DFT results

Within HSE06, the Li-Fe pair (Li_Ga–Fe_Ga) in wurtzite GaN (space group #186) (charge +1, spin 3, about Cs symmetry, nucleus: Fe with 4 N at 1.84 to 1.95 Å, part of the defect and with the most spin) (remark: transition-metal guests' couplings missed their lab check; may be spin-contaminated; the orbital term is left out, and may be large) is found to have an isotropic ⁵⁷Fe hyperfine coupling a of -10.0 MHz and an axial ⁵⁷Fe hyperfine coupling b (A∥ = a + 2b) of -1.22 MHz.